trigonal SrCu2CdSb2 (P-3m1, #164) by GGA-PBEsol -> volume per atom 22.0 Å^3/atom
tetragonal MgSc4Al5 (P4/mmm, #123), +3% biaxial strain in the (001) plane by HSE -> volume per atom 19.1 Å^3/atom
calcium ferrite-type CaAl2O4 (Pnma, #62) by HSE -> calculated min. direct gap 6.768 eV
rhombohedral ordered Cd0.4Hg0.6S (R3m, #160), +2.4% uniaxial strain along [1-100] by r²SCAN -> calculated min. direct gap 0.247 eV
CuGeP2 (Pmm2) by GGA-PBEsol -> volume per atom 18.4 Å^3/atom
monoclinic Na4GaCl5 (C2/m, #12), +2% biaxial strain in the (001) plane, other dimensions held by GGA-PBEsol -> calculated min. direct gap 3.785 eV
tetragonal AuCu2Ag (I-4m2, #119) by HSE -> formation energy per atom -0.01 eV/atom
orthorhombic Au2CdGeS4 (Pmn21, #31), +0.8% biaxial strain in the (100) plane by HSE -> calculated energy band gap 2.05 eV
monoclinic Si8Ge3C3Sn2 (Pm, #6), at 4.5 GPa by r²SCAN -> DOS near E_F (about ±0.4 eV) 0.099 states/eV per atom
tetragonal AgCuBi (I4/mmm, #139), +1.2% uniaxial strain along [100] by PET-MAD-S 1.6 (machine-learned potential) -> volume per atom 20.2 Å^3/atom
Sn4Pb2S3Te3 (Pm) by M11 (remark: doubtful) -> calculated min. direct gap 3.817 eV
CuAu-ordered CuInS2 (P-4m2), -1% uniaxial strain along [110] by rMS-RPBEl -> strong-absorption onset (α = 10 μm⁻¹) 1.707 eV, R(589 nm) 25.13 %, n(589 nm) 2.764, extinction coefficient κ (λ = 589 nm) 0.773, n(193 nm) 1.898, extinction coefficient κ (λ = 193 nm) 1.689; vs expt.: unstrained CuInS2 (chalcopyrite, I-42d): refractive index = 2.6
InBiV2O8 (I-4) by r²SCAN -> hole conductivity effective mass (directional harmonic mean) 3.601 m_0
monoclinic Ba2Ag2TiSe4S (Cm, #8) by GGA-PBEsol -> ρ 6.068 g/cc, mean nearest-neighbor separation 2.682 Å, a-axis lattice constant 13.05 Å, cell parameter along the b axis 3.992 Å, unit-cell edge length c 10.67 Å, β angle of the conventional unit cell 119.3 °
monoclinic AgInOS (P21/c, #14), on the lattice of AgGaOS by GGA-PBEsol -> hole conductivity effective mass (directional harmonic mean) 0.930 m_0, median energy of optical transitions 4.402 eV
triclinic NaInAs (P-1, #2) by PET-OMAD-S (machine-learned potential) -> frequency of the lowest Γ-point optical mode (negative values denote imaginary frequencies) 71.44 1/cm
cubic HfMnAuRh (F-43m, #216), on the lattice of HfMnIrRh by GGA-PBEsol -> DOS near E_F (about ±0.2 eV) 0.747 states/eV per atom, average Fermi velocity 5.070 10⁵ m/s, spin polarization near E_F -22.16 %, C12 230.8 GPa, C44 81.60 GPa, maximum local spin moment 3.634 Bohr magnetons
monoclinic ordered In0.8Al0.2As (Cm, #8), -0.75% biaxial strain in the (100) plane by HSE -> a-axis lattice constant 14.10 Å, cell parameter along the b axis 4.221 Å, unit-cell edge length c 10.34 Å, ρ 5.311 g/cc, mean nearest-neighbor separation 2.558 Å, shortest center-to-vertex distance in the In coordination polyhedron 2.619 Å
tetragonal Be12Ta (I4/mmm, #139) by r²SCAN -> calculated energy band gap 0.00 eV; vs expt.: band gap = 0 eV (metallic, no gap)
elpasolite Rb2KYF6 (Fm-3m, #225) by GGA-PBEsol (remark: doubtful) -> hole conductivity effective mass (directional harmonic mean) 5.842 m_0
gray As (R-3m), +2% uniaxial strain along [1-100] by r²SCAN+D3(BJ) -> frequency of the lowest Γ-point optical mode (negative values denote imaginary frequencies) 169.9 1/cm
orthorhombic La4PtO8 (Cmmm, #65) by GGA-PBEsol -> calculated min. direct gap 2.022 eV
tetragonal Sc4Fe (I4/m, #87), +3% uniaxial strain along [001] by GGA-PBEsol -> volume per atom 20.3 Å^3/atom
orthorhombic YLu2Sc3Pd6 (Immm, #71), -1% uniaxial strain along [001] by r²SCAN -> a-axis lattice constant 4.793 Å, cell parameter along the b axis 6.754 Å, unit-cell edge length c 14.18 Å, ρ 8.771 g/cc, mean nearest-neighbor separation 2.876 Å, shortest center-to-vertex distance in the Y coordination polyhedron 2.951 Å